Q: What does PBE0-D3(BJ) on r2SCAN+rVV10 geometries give for the reaction Si-O + NH3 → Si-NH2 + H-O of one molecule with one Si-O bond in porous organosilicate glass (SiCOH) with a CH3:Si ratio of 2:3 (Si27C18O45H54 model) (site selected for a low-energy activated complex, Si–O distance 1.64 Å, first shell of 3 O and 1 C for the attacked Si and 2 Si for the leaving O, Si–O–Si = 128°) (remark: not checked against measurements; the glass is a bond-switching model)?
A: The E(pre-reaction complex) − E(empty glass) − E(free molecule) is -0.08 eV.

Q: What does PBE0-D3(BJ) on r2SCAN+rVV10 geometries give for the reaction Si-OH + HCl → Si-Cl + H2O of one molecule with one Si-OH bond in Si36O75H6 model of amorphous SiO2 with a 1:6 OH-to-Si ratio (for a single site chosen for its low-energy transition state, bond length 1.61 Å, the Si under attack bound to 4 O and the departing O to 1 H and 1 Si at 125° to that bond) (remark: not checked against measurements; the glass is a bond-switching model)?
A: The E(pre-reaction complex) − E(empty glass) − E(free molecule) is -0.26 eV.

Q: What does PBE0-D3(BJ) on r2SCAN+rVV10 geometries give for the reaction Si-CH3 + H2 → Si-H + CH4 of one molecule with one Si-CH3 bond in organosilicate glass (SiCOH) with CH3/Si = 1 (Si22C22O33H66 model) (scissile bond of 1.85 Å chosen to give a low-energy product, attacked Si center bearing 3 O and 1 C, departing C bearing 3 H and 1 Si, angled 110°, 110° and 113° from that bond) (remark: not checked against measurements; the glass is a bond-switching model)?
A: The E(pre-reaction complex) − E(empty glass) − E(free molecule) is 0.03 eV.

Task: estimate the PBE0-D3(BJ) on r2SCAN+rVV10 geometries result for the reaction Si-CH3 + HF → Si-F + CH4 of one molecule with one Si-CH3 bond in non-crystalline SiC hydrogenated to 42 at.% H (cell formula Si40C44H60) (at one 1.89 Å bond picked for a low product, with the attacked Si bonded to 4 C, and the leaving C to 3 H and 1 Si at angles of 104°, 109° and 122° to the bond) (remark: not checked against measurements; the glass is a bond-switching model).
Answer: E(pre-reaction complex) − E(empty glass) − E(free molecule) -0.36 eV

Task: estimate the r2SCAN on r2SCAN+rVV10 geometries result for the reaction Si-O + HBr → Si-Br + H-O of one molecule with one Si-O bond in amorphous-phase SiO2 (for one 1.64 Å Si–O bond chosen for its low-energy transition state, attacked Si coordinated by 4 O, leaving O by 2 Si, Si–O–Si angle 128°) (remark: not checked against measurements; a learned potential made the glass).
Answer: E(pre-reaction complex) − E(empty glass) − E(free molecule) -0.01 eV

Q: What does rev-vdW-DF2 on r2SCAN+rVV10 geometries give for the reaction Si-O + NH3 → Si-NH2 + H-O of one molecule with one Si-O bond in BPSG with an atomic ratio B:P:Si = 3:2:14 (modeled as Si28B6P4O75) (scission of a representative 1.64 Å bond, with 4 O around the attacked silicon and 2 Si subtending 128° at the leaving oxygen) (remark: not checked against measurements; the glass is a bond-switching model; other bonds change too)?
A: The E(pre-reaction complex) − E(empty glass) − E(free molecule) is -0.98 eV.

Q: What does r2SCAN on r2SCAN+rVV10 geometries give for the reaction Si-H + HF → Si-F + H2 of one molecule with one Si-H bond in hydrogenated amorphous silicon carbonitride (SiCN:H) with 21% H (modelled as Si46N32C26H28) (at one 1.47 Å bond picked for a low transition state, with the attacked Si bonded to 1 H, 2 N and 1 C, and the leaving H to 1 Si) (remark: not checked against measurements; the glass is a bond-switching model; this glass's gap and easiest reactions may be those of defects)?
A: The E(pre-reaction complex) − E(empty glass) − E(free molecule) is -0.01 eV.

Task: estimate the r2SCAN on r2SCAN+rVV10 geometries result for the reaction Si-C + H2O → Si-OH + H-C of one molecule with one Si-C bond in hybrid organosilica glass (SiCOH) with CH2 substituted for one in four bridging oxygens (simulation cell Si32C16O48H32) (attack at the Si of one SiO2C2 unit, 1.86 Å bond taken as typical, leaving C attached to 2 H and 2 Si at 108°, 110° and 118° to this bond) (remark: not checked against measurements; the glass is a bond-switching model).
Answer: E(pre-reaction complex) − E(empty glass) − E(free molecule) -0.39 eV

Q: What does r2SCAN on r2SCAN+rVV10 geometries give for the reaction B-C + H2O → B-OH + H-C of one molecule with one B-C bond in amorphous SiBCN with 8% H (modelled as Si28B24N54C8H10) (at one 1.55 Å bond picked as typical, with the attacked B bonded to 2 N and 1 C, and the leaving C to 2 B and 2 Si at angles of 99°, 111° and 118° to the bond) (remark: not checked against measurements; the glass is a bond-switching model; this glass's gap and easiest reactions may be those of defects)?
A: The E(pre-reaction complex) − E(empty glass) − E(free molecule) is -0.43 eV.

Q: What does rev-vdW-DF2 on r2SCAN+rVV10 geometries give for the reaction Si-H + HBr → Si-Br + H2 of one molecule with one Si-H bond in SiN:H (amorphous, H content 20 at.%, model Si44N62H26) (one site selected for low final-state energy, d(Si–H) = 1.48 Å, attacked Si with 1 H and 3 N neighbors, leaving H with 1 Si) (remark: not checked against measurements; the glass is a bond-switching model)?
A: The E(pre-reaction complex) − E(empty glass) − E(free molecule) is -0.74 eV.

Task: estimate the r2SCAN+rVV10 result for the reaction Hf-O + HF → Hf-F + H-O of one molecule with one Hf-O bond in amorphous-phase Hf2Si2O5N2 (one 2.04 Å Hf-O bond singled out for a low TS, attacked Hf center bearing 2 N and 3 O, outgoing O attached to 3 Hf with its other bonds 100° and 143° from the one that breaks) (remark: not checked against measurements; a learned potential made the glass; the search is unsure in glasses with a metal).
Answer: E(pre-reaction complex) − E(empty glass) − E(free molecule) -0.89 eV

Q: What does PBE0-D3(BJ) on r2SCAN+rVV10 geometries give for the reaction Si-Si + NH3 → Si-NH2 + H-Si of one molecule with one Si-Si bond in hydrogenated amorphous silicon, with 10% H (modelled as H12Si108) (at one 2.37 Å bond picked as typical, with the attacked Si bonded to 4 Si, and the leaving Si to 4 Si at angles of 90°, 96° and 116° to the bond) (remark: not checked against measurements; a learned potential made the glass; other bonds change too; some cells of the glass have a lower form)?
A: The E(pre-reaction complex) − E(empty glass) − E(free molecule) is 1.71 eV.

Q: What does PBE0-D3(BJ) on r2SCAN+rVV10 geometries give for the reaction Si-CH3 + HF → Si-F + CH4 of one molecule with one Si-CH3 bond in organosilicate glass (SiCOH) with one methyl group to three Si (modelled as Si30C10O55H30) (at one 1.84 Å bond picked as typical, with the attacked Si bonded to 3 O and 1 C, and the leaving C to 3 H and 1 Si at angles of 111°, 111° and 111° to the bond) (remark: not checked against measurements; the glass is a bond-switching model)?
A: The E(pre-reaction complex) − E(empty glass) − E(free molecule) is -0.50 eV.

Q: What does r2SCAN+rVV10 give for the reaction Si-O + H2O → Si-OH + H-O of one molecule with one Si-O bond in P2O5-SiO2 glass with an atomic ratio Si:P of 8:1 (model composition Si32P4O74) (scission of a representative 1.62 Å bond, with 4 O around the attacked silicon and 2 Si subtending 137° at the leaving oxygen) (remark: not checked against measurements; the glass is a bond-switching model; includes a lasting rearrangement of the glass)?
A: The E(pre-reaction complex) − E(empty glass) − E(free molecule) is -0.49 eV.

Task: estimate the r2SCAN on r2SCAN+rVV10 geometries result for the reaction Si-N + CH3OH → Si-OCH3 + H-N of one molecule with one Si-N bond in hydrogenated amorphous silicon carbonitride (SiCN:H) with 39% H (modelled as Si36N22C28H54) (at one 1.75 Å bond picked for a low transition state, with the attacked Si bonded to 1 H and 3 N, and the leaving N to 3 Si at angles of 113° and 122° to the bond) (remark: not checked against measurements; the glass is a bond-switching model).
Answer: E(pre-reaction complex) − E(empty glass) − E(free molecule) -0.28 eV

Q: What does r2SCAN on r2SCAN+rVV10 geometries give for the reaction Si-O + H2O → Si-OH + H-O of one molecule with one Si-O bond in amorphous-phase La2Si2O7 (reaction at Si in 4-fold O coordination, cleaving a representative 1.6 Å bond to O that is linked to 1 Si and 2 La at 124° and 134° to the cleaved bond) (remark: not checked against measurements; a learned potential made the glass; other bonds change too; the search is unsure in glasses with a metal)?
A: The E(pre-reaction complex) − E(empty glass) − E(free molecule) is -0.42 eV.